DFT results

| Compound | Symmetry | Case | Theory | Remark | Result |
|---|---|---|---|---|---|
| C | Fd-3m, no. 227 | Zn_C defect, charge -1, spin 1/2, about C3v symmetry, nucleus: C with 3 C at 1.49 Å and 1 Zn at 1.85 Å, with the most spin | PBEsol on HSE06 geometries | a mean over unlike nuclei or directions | isotropic ¹³C hyperfine coupling a 53.5 MHz; axial ¹³C hyperfine coupling b (A∥ = a + 2b) 42.9 MHz; net spin on the atom (in its Voronoi cell) 0.350 electrons |
| monoclinic HfO2 | P21/c, no. 14 | Sc_Hf-Cu_i, charge -1, spin 1/2, about C1 symmetry, nucleus: Cu with 3 O at 1.94 to 2.27 Å, 1 Sc at 2.58 Å and 3 Hf at 2.58 to 2.75 Å, part of the defect and with the most spin | HSE06 | transition-metal guests' couplings missed their lab check; this charge is never the stable one | isotropic ⁶³Cu hyperfine coupling a 1939 MHz; axial ⁶³Cu hyperfine coupling b (A∥ = a + 2b) 45.4 MHz |